Q: What does DFT-r2SCAN give for thallium tetrafluoroaluminate (C2/c)?
A: The average on-site force constant of Tl is 36 N/m, the average on-site force constant of Al is 375 N/m and the average on-site force constant of F is 143 N/m.

Q: What does DFT-r2SCAN give for tungsten digermanide (Pnma)?
A: The W a-axis RMS displacement at 298 K is 0.050 Å, the b-axis RMS displacement of W at 298 K is 0.049 Å, the root mean square atomic displacement (W, ∥ c, 298 K) is 0.046 Å, the Ge a-axis RMS displacement at 298 K is 0.060 Å, the b-axis RMS displacement of Ge at 298 K is 0.060 Å and the root mean square atomic displacement (Ge, ∥ c, 298 K) is 0.061 Å.